PtSc2ZrO6 in Cm was studied in r2SCAN meta-GGA, where its magnetization M equals 0.00 μ_B/atom.
SnAsTe in #164 was studied in r²SCAN+rVV10, where its magnetization M equals 0.00 μ_B/atom.